Calculated properties

1. Hf₂PdH₂ (space group I4/mmm): DFT (PBEsol) coherence length without defects 66 nm, product of λ and the phonons' mean square energy 1313 meV², spread of the superconducting gap over the Fermi surface 53 %, London penetration depth without defects 53 nm, logarithmic mean energy of the phonons that couple 10.3 meV
2. L10 TiGa (space group P4/mmm): DFT (PBEsol) coherence length without defects 4571 nm, product of λ and the phonons' mean square energy 193 meV², London penetration depth without defects 46 nm, logarithmic mean energy of the phonons that couple 20.2 meV